Calculated properties

With r2SCAN+rVV10, we obtain for a surface O atom (bonded to 2 H and Hf; donating an H bond to O; 3.0 Å below the adsorbate-free surface's top heavy atom) beside reacted SiBr4 (split into Br3Si (on O) and Br (on Hf)) on amorphous HfO2 with 6.7 OH per nm² (coverage 0.84 per nm²) (remark: one small patch, and a learned potential made the glass; other products may be lower) a shortest O-H bond distance of 0.97 Å, an O-H bond length (max) of 0.99 Å, a d(O–Hf) of 2.33 Å and a H···O hydrogen-bond length (as donor) of 1.74 Å. With r2SCAN+rVV10, we obtain for a surface O atom (bonded to 2 H and Al; donating an H bond to Cl; 0.2 Å above the adsorbate-free surface's top heavy atom) beside intact adsorbed HfCl4 on Al2O3(1-102) (α phase, hydroxylated, terminal OH: 4.1 nm⁻², bridging OH: 4.1 nm⁻²) (surface coverage 0.82 nm⁻²) (remark: a bond of the surface opens) a shortest O-H bond distance of 0.97 Å, an O-H bond length (max) of 0.98 Å, a d(O–Al) of 1.91 Å and a H···Cl hydrogen-bond length (as donor) of 2.27 Å. With r2SCAN+rVV10, we obtain for a surface O atom (bonded to 2 H and 2 La; donating an H bond to F, donating an H bond to O; 0.2 Å above the adsorbate-free surface's top heavy atom) beside intact adsorbed MoF6 on hydroxyl-terminated hexagonal La2O3(0001) with a surface OH density of 10.0 nm⁻² (surface coverage 0.83 nm⁻²) (remark: one of several forms of this termination; the surface is metastable, as it has a lower form; a bond of the surface opens) a shortest O-H bond distance of 0.97 Å, an O-H bond length (max) of 1.02 Å, a shortest O-La bond distance of 2.60 Å, an O-La bond length (max) of 2.83 Å, a H···O hydrogen-bond length (as donor) of 1.53 Å and a H···F hydrogen-bond length (as donor) of 1.86 Å.